First-principles data

Pt2BiP7F24(12-32) slab in R3m by r²SCAN+rVV10 => surface formation energy 0.1 J/m^2
TiBa2O4(001) slab in I4/mmm by r²SCAN => surface formation energy 0.4 J/m^2
Sn3ScAg4Te8(10-14) slab in R-3m by r²SCAN => surface formation energy 0.3 J/m^2
Zn2Ni3Ge4(0001) slab in P-3m1, spin-unpolarized by r²SCAN => surface formation energy 0.8 J/m^2
Pd5Fe3(221) slab in Cmmm by r²SCAN => surface formation energy 1.6 J/m^2
Pd6SiSb in Pmc21, (100) surface by r²SCAN => surface formation energy 1.1 J/m^2
Li12Ge2S5(01-18) slab in R-3m by r²SCAN (remark: may be polar) => surface formation energy 0.5 J/m^2
ZrCuSiAs-type ZnLaAsO(103) slab by r²SCAN+rVV10 (remark: may be polar) => surface formation energy 1.1 J/m^2
Mg32TeSe25S6 in R3m, (10-11) surface by r²SCAN => surface formation energy 0.4 J/m^2
AlGaZrGe(110) slab in I-4m2 by r²SCAN (remark: perhaps lowered by a distortion) => surface formation energy 1.1 J/m^2
K7Zn4InSe8 in Pm, (001) surface by r²SCAN => surface formation energy 0.2 J/m^2
Cu2PtSiSe4 in I-42m, (111) surface by r²SCAN => surface formation energy 0.2 J/m^2
AlNiCu2(100) slab in Pmma, spin-unpolarized by r²SCAN => surface formation energy 1.8 J/m^2
Al10GaZn8KS24(010) slab in P1 by r²SCAN (remark: may be polar) => surface formation energy 0.7 J/m^2
hexagonal Dy2O3(01-12) slab by r²SCAN => surface formation energy 1.2 J/m^2
TiNiSb in F-43m, (111) surface by r²SCAN => surface formation energy 1.2 J/m^2
W7Na16TeO32(110) slab in P-43m by r²SCAN => surface formation energy 0.7 J/m^2
In18TlSb5S36(011) slab in Pm by r²SCAN => surface formation energy 0.2 J/m^2
Pd3NaGe2(011) slab in Imma by r²SCAN => surface formation energy 1.1 J/m^2
Mn3Bi2CaO11(111) slab in Pn-3 by r²SCAN => surface formation energy 0.5 J/m^2
YLa3Si4O13(001) slab in P-1 by r²SCAN => surface formation energy 0.8 J/m^2
InSc4N3(10-12) slab in P63/mmc by r²SCAN => surface formation energy 1.7 J/m^2
ReCaO4(112) slab in I41/a by r²SCAN => surface formation energy 0.7 J/m^2
Ti7Ta2O7N2 in Amm2, (001) surface by r²SCAN => surface formation energy 2.0 J/m^2